## Co2Cu2Al (space group I4/mmm), (101) surface, 8.2 Å film
DFT-HSE06 results
remark: doubtful
work function Φ: 4.24 eV

## BaPdGe (space group P213), (110) surface, 14.3 Å film
DFT-r2SCAN results
work function Φ: 2.30 eV

## ScAgAs2 (space group P4/nmm), (100) surface, 9.6 Å film
HSEsol results
work function Φ: 4.69 eV

## Ta5Nb2Co6 (space group R-3m), (10-11) surface, 4.2 Å film
DFT-HSE06 results
work function Φ: 4.18 eV